DFT results

In2GaAlAs4 (I-4); LDA (remark: doubtful: it includes the strain energy of another functional's geometry); ΔHf: -0.3 eV atom⁻¹
Si3As4 (Fd-3m); r²SCAN; ΔHf: 0.1 eV atom⁻¹
ordered In0.5Ga0.5P0.75As0.25 (Cmm2); LDA; ΔHf: -0.3 eV atom⁻¹
LaTaN2O (Pmc2_1); GGA-PBEsol; ΔHf: -2.1 eV atom⁻¹
HfRu2Cd (P4/mmm); rSCAN; ΔHf: -0.2 eV atom⁻¹
perovskite magnesium metagermanate (Pnma); r²SCAN; ΔHf: -2.3 eV atom⁻¹ [measured: MgGeO3 (phase not stated): formation enthalpy -1208.3 kJ/mol (298 K)]
AgAlGe (F-43m); GGA-PBEsol; ΔHf: 0.1 eV atom⁻¹
SnCSi (P-3m1); r²SCAN; ΔHf: 0.4 eV atom⁻¹
YHf2N3 (I4/mmm); RPA@r2SCAN; ΔHf: -1.8 eV atom⁻¹
Ti3Ir2ZnGaAl2 (Amm2); LDA (remark: doubtful: it includes the strain energy of another functional's geometry); ΔHf: -0.6 eV atom⁻¹
AuIn2AsTe2 (I-4m2); BEEF-vdW; ΔHf: -0.2 eV atom⁻¹
BaNiZnAs2 (I-4m2); LDA (remark: doubtful: it includes the strain energy of another functional's geometry); ΔHf: -0.6 eV atom⁻¹
magnesium zirconium trioxide (R32); WC (remark: doubtful: it includes the strain energy of another functional's geometry); ΔHf: -3.1 eV atom⁻¹
Au5Sn (R32); HSE; ΔHf: 0.0 eV atom⁻¹ [measured: formation enthalpy -34.8 kJ/mol (ζ′, hcp)]
Fr2K3I2Br3 (C2/m); PET-MAD-S 1.6 (machine-learned potential); ΔHf: -1.9 eV atom⁻¹
ZrSc7Sb4 (I-42m); WC (remark: doubtful: it includes the strain energy of another functional's geometry); ΔHf: -0.8 eV atom⁻¹
Y3PS2 (Immm); LDA; ΔHf: -2.2 eV atom⁻¹
SrNiZn2 (R3m); r²SCAN; ΔHf: -0.2 eV atom⁻¹
Ti5Ta (P-62m); HSE (remark: doubtful: it includes the strain energy of another functional's geometry); ΔHf: 0.1 eV atom⁻¹
Ti3Al5 (Cmmm); MS2; ΔHf: -0.4 eV atom⁻¹
ordered Ta0.5Nb0.5PO5 (Amm2); GGA-PBEsol; ΔHf: -2.3 eV atom⁻¹
ZrRhPtAu (Pmmm); optB86b-vdW; ΔHf: -0.8 eV atom⁻¹
Ti3Fe (Immm); HSE; ΔHf: 0.1 eV atom⁻¹
La3SnP4 (Pm-3m); r²SCAN; ΔHf: -1.3 eV atom⁻¹
Y3PdZn2 (P4/mmm); r²SCAN; ΔHf: -0.6 eV atom⁻¹
WMoNiAl (F-43m); MACE-MPA-0 (machine-learned potential); ΔHf: 0.0 eV atom⁻¹
WRuNi2 (I4/mmm); SOGGA; ΔHf: 0.0 eV atom⁻¹
SnTaGe2 (Pmc2_1); GGA-PBEsol; ΔHf: 0.3 eV atom⁻¹
Ba2ScFeO6 (Fm-3m); HSE (remark: not the ground state); ΔHf: -2.5 eV atom⁻¹
AuSnSb (F-43m); revTPSS; ΔHf: 0.0 eV atom⁻¹
ordered PbHgS1.5Se0.5 (R-3m); mBEEF (remark: doubtful: it includes the strain energy of another functional's geometry); ΔHf: -0.2 eV atom⁻¹
antiperovskite Cr3PtN; optB88-vdW (remark: not the ground state; doubtful); ΔHf: -0.4 eV atom⁻¹